Calculated properties

HSE06 + transition-state theory with r2SCAN prefactors run on interstitial H in amorphous InGaZnO4, 168-atom sample no. 3 (remark: a learned potential made the glass; the activation energy is too high, to judge by measurements) finished: log10 of the defect diffusivity in cm²/s, charge +1, 100 °C = -22.4, log10 of the defect diffusivity in cm²/s, charge +1, 200 °C = -17.9, log10 of the defect diffusivity in cm²/s, charge +1, 300 °C = -15.0, log10 of the defect diffusivity in cm²/s, charge +1, 400 °C = -13.0
PBE0-D3(BJ)//ωB97X-D3(BJ) run on dissociative electron ionisation of an isolated IrF(CO)₃ molecule giving neutral Ir(CO)₃, F⁺ and 2 outgoing electrons (remark: not checked against measurements) finished: 0 K thermochemical threshold energy = 21.96 eV
LAK + Landauer transport run on [11̄00]-tilt symmetric grain boundary on (112̄1) in hcp-Zr (remark: the same calculation in r2SCAN missed its lab check) finished: specific resistance (resistance × area) = 1.89 fΩ m², mean electron reflection probability = 47.6 %, Landauer conductance per unit area = 0.2524 ×10¹⁵ S/m²
LAK on r2SCAN geometries run on amorphous mixed oxide of indium, gallium and zinc in the atomic proportions 1:1:2, O atom (bonded to 3 In and 1 Zn; 3.33 Å from the defect) at interstitial H (charge -1; as H on metal; nearest metals Zn at 1.7 Å, Zn at 1.7 Å, Ga at 2.5 Å, Zn at 3.0 Å and Ga at 3.2 Å) (remark: such values missed their lab check; a learned potential made the glass; usually not the lowest form at this charge) finished: C_Q(¹⁷O) = -2.44 MHz
r²SCAN run on amorphous mixed oxide of indium, gallium and zinc in the atomic proportions 1:3:2, Zn atom (bonded to 4 O; 2.68 Å from the defect) at interstitial H (charge +1; as a hydroxyl; nearest metals Ga at 2.5 Å, In at 2.6 Å, Zn at 2.7 Å, Ga at 2.9 Å and Ga at 3.3 Å) (remark: not checked against measurements; a learned potential made the glass; without the cell's charged background, about 0.2 eV higher per unit of positive charge; with the core hole its sign may differ) finished: initial-state Zn 1s binding energy relative to the average for zinc in the defect-free film = -0.32 eV, ΔE_B(Zn 1s, initial state) with respect to the same site in the defect-free cell = 0.15 eV
r2SCAN + T-matrix and Boltzmann transport run on zinc-blende InAs [F4̄3m, #216], F_As, off-centre F configuration, q = +2, n_def = 1 × 10^20 cm^-3, phonon–electron scattering omitted (remark: this method missed its lab check on dopants that give free carriers; the defect's scattering is probably a little low; the host's gap nearly or wholly closes in this functional; rough, as a distortion around the defect is nearly unstable) finished: average phonon-defect scattering rate at 0.5 THz = 1.2 ns⁻¹, average phonon-defect scattering rate at 1 THz = 62 ns⁻¹, average phonon-defect scattering rate at 1.5 THz = 71 ns⁻¹, average phonon-defect scattering rate at 2 THz = 78 ns⁻¹
r²SCAN run on beta-Ga₂O₃, Hᵢ-Oᵢ complex, global-minimum configuration found for each charge state (remark: not checked against measurements) finished: E(+/-) - E_VBM = 1.62 eV, ∂(ε(+1/-1) − E_VBM)/∂P = 17 meV/GPa, ∂(E_CBM − ε(+1/-1))/∂P = 28 meV/GPa
DD-RSH-CAM run on 4H-SiC, Cr_C, substitutional site 2a, coordination number 4 with Si ligands, mean bond length at the site 1.89 Å (remark: this method missed its lab check on levels) finished: emission FWHM at 300 K for electron capture in charge state +2 = 0.49 eV
PBEsol on r2SCAN+rVV10 geometries run on a free-standing (0001) film of 4 cation layers cut from hexagonal (P-3m1) La2O3, indexed on a 3.9 × 3.9 × 6.1 Å cell, 2×2 cell, with 7 H2O taken up on each face per 53 Å² cell (remark: not checked against measurements; the film left that phase as it relaxed, and what it became depends on the search; the phase may yet survive in DFT) finished: slab energy in excess of the bulk crystal and free H₂O at 0 K, divided by the total area of both surfaces = -1.433 J/m^2, energy relative to the bulk hexagonal (P-3m1) phase and free H2O at 0 K = -597.3 meV per cation
r2SCAN+rVV10 run on Ge(001)-2x1:Cl, reaction SiH4(g) + Cl* → H* + SiH3Cl(g) (exchange with a surface group; the two bonds swap partners) at a surface Sn atom next to Ge, 2.56 nm² supercell (remark: not checked against measurements) finished: reactant adsorption energy (negative if bound) = -0.18 eV, reaction energy from separated reactants to separated products = -0.06 eV, energy of the adsorbed products relative to the separated reactants, before desorption = -0.17 eV, energy needed to release the adsorbed product into the gas phase = 0.10 eV
r²SCAN run on w-GaN:Sc with Sc at 50% of cation sites, biaxially strained (+3%) (0001) film, single Ga₂₄Sc₂₄N₄₈ SQS, coherent polarization reversal through the layered hexagonal phase finished: ½ΔP on switching, c-axis component = 75.6 μC cm⁻²
HSE06 run on baddeleyite-type HfO₂, Fe_Hf, charge +2, spin 3, about C1 symmetry, nucleus: O with 1 Fe at 1.95 Å and 3 Hf at 2.24 to 2.64 Å, 1.95 Å from the atom with the most spin (remark: a lower, rearranged state exists) finished: Fermi contact hyperfine coupling a_iso of ¹⁷O = -6.82 MHz, ¹⁷O anisotropic hfi parameter (A∥ − a)/2 = -3.18 MHz, eQV_zz/h at the ¹⁷O nucleus = -3.46 MHz, η_EFG = 0.82, spin-up minus spin-down electron count in the atom's Voronoi cell = 0.138 electrons, s contribution to the site's PAW-sphere spin magnetisation = 0.005 electrons
RPBE//rev-vdW-DF2 run on reaction Rh(C2H4)2Cp(g) + 49/4 O2(g) → Rh(s) + 9 CO2(g) + 13/2 H2O(g) (remark: this method missed its lab check, putting depositions too far uphill) finished: electronic contribution to the reaction energy = -51.02 eV, reaction Gibbs energy at 200 °C with all gaseous species at partial pressures of 1 bar = -51.86 eV, reaction Gibbs energy at 300 °C with all gaseous species at partial pressures of 1 bar = -52.11 eV, reaction Gibbs energy at 400 °C with all gaseous species at partial pressures of 1 bar = -52.36 eV
ωB97X-D3(BJ) run on gas-phase reaction H2O + Si(OH)3(Si(OH)3) → SiH(OH)3 + Si(OH)4, second reactant: a molecular model of an oxygen vacancy, which is an Si-Si bond; surface modeled: silica finished: activation entropy ΔS‡ at 298 K and 1 bar for the singlet pathway from isolated reactants = -167.4 J/(mol K), ΔZPE‡ (singlet, relative to separated reactants) = 10.7 kJ mol⁻¹
PBEsol ΔSCF on r2SCAN+rVV10 geometries run on clean (0001) face of Al₂O₃ in the alpha phase, C atom (bonded to 3 H and C; C-C 1.47 Å) of intact adsorbed acetylacetone (enol), adsorbate coverage of 0.73 per nm² (remark: not checked against measurements; at best metastable, as a reacted form is lower) finished: C 1s chemical shift ΔE_b against C with 3 H and one C as neighbours (the heavy one at 1.49 Å) in acetylacetone vapour = -0.18 eV
PBEsol ΔSCF on r2SCAN+rVV10 geometries run on 0.25 ML O(fcc)/Ir(111)-(2×2), surface Ir atom (bonded to H and 9 Ir, and to B of the adsorbate; 1.1 Å below the adsorbate-free surface's top heavy atom; one of 2 alike) beside reacted BH3 (split into B (on Ir and O), 2 × H (on Ir) and OH (with O from the slab, with no bond to the surface)), adsorbate coverage of 0.98 per nm² (remark: its lab check passed, but had no case like this; other products may be lower) finished: Ir 4f7/2 core-level binding energy relative to E_F (calibrated against one experimental peak) = 60.63 eV, binding energy offset of the iridium 4f7/2 photoemission peak from the substrate's own peak = -0.18 eV
RPBE//r2SCAN+rVV10 run on α-cristobalite SiO₂(101) with a single-silanol density of 4.9 nm⁻², reaction O-H* + SiH3(NSi2H6) → O-SiH2(NSi2H6)* + H2 (first ligand exchange), cell area 1.63 nm² (remark: not checked against measurements) finished: E_ads before reaction (negative = bound) = 0.19 eV, reaction energy from separated reactants to separated products = -0.66 eV, reaction energy ΔE_r before product desorption, referenced to the separated reactants = -0.46 eV
PBE0-D3(BJ)/SMD//B3LYP-D4 run on Ge–O bond cleavage in Ge(OH)₃-OGe(OH)₃ (a cluster model of GeO₂) by F⁻ in aqueous solution, 3 added explicit waters, c(etchant) = 1 mol/L, along the associative path (remark: this method missed its lab check) finished: maximum Gibbs energy rise from the reactants or any minimum to a later transition state at 25 °C = 53.5 kJ mol⁻¹, log₁₀(k_TST/s⁻¹) per bond (25 °C, [etchant] = 1 M) = 3.4
RPBE-D3//r2SCAN+rVV10 run on SiH₄ adsorbed on Cl-terminated Ge(100)-(2×1) with one Cl per dimer atom, molecular adsorbate, areal density 0.78 nm⁻² (remark: not checked against measurements) finished: E_slab+ads − E_slab − E_ads,free = -0.13 eV
r²SCAN run on RuAl [Pm-3m], under a constant hydrostatic tension of 2 GPa, in tension along [111], other stresses relaxed, stress and strain counted from the hydrostatic state (remark: run without spin, though a magnetic state lies lower at the highest stress; past the first instability in r2SCAN) finished: ΔH at tensile strain ε = 15% = 182.8 meV/atom, ΔH at tensile strain ε = 17.5% = 228.2 meV/atom, ΔH at tensile strain ε = 20% = 273.1 meV/atom, ΔH at tensile strain ε = 22.5% = 316.9 meV/atom
HSE06-D3(BJ) on r2SCAN+rVV10 geometries run on bilayer HfSe₂ (antiparallel, midway between AbC AcB and AbC BaC), 1 GPa out-of-plane compression, bottom-to-top site notation, anions capitalized (remark: not checked against measurements; sensitive to the layer spacing, which this method didn't relax) finished: stacking energy (enthalpy) referenced to AbC AcB = 27.06 meV per unit cell
r2SCAN+rVV10//PBE0-D3(BJ) run on the gas-phase reaction MoO2Br → MoOBr + O (remark: not checked against measurements) finished: molar enthalpy of reaction at 298 K = 634.2 kJ mol⁻¹
optB88-vdW//r2SCAN+rVV10 run on bare TiN(100) slab, reaction Ru(dmbd)(CO)3 → Ru(dmbd)(CO)2* + CO* (Ru(dmbd)(CO)3 = tricarbonyl(2,3-dimethylbutadiene)ruthenium) at a full inhibitor layer of butylphosphonic acid (bound by BuPO3H2 → PC4H10O3* + ½ H2; 5.6 per nm²), less one molecule per cell,, surface cell area 1.78 nm² (remark: not checked against measurements; from a constrained structure, not a true saddle; its electronic state is in doubt) finished: activation barrier relative to the adsorbed state = 4.60 eV
PBE0-D3(BJ)/SMD//B3LYP-D4 with no outer waters run on association equilibrium [MoO₄]²⁻ + C₃H₄O₄ ⇄ [MoO₃(C₃H₂O₄)(H₂O)]²⁻ in aqueous medium, ligand, in any protonation state: malonate (remark: not checked against measurements, and ωB97M-V/SMD's mean absolute error on binding constants is 8.1 log units) finished: log K at 25 °C = 3.6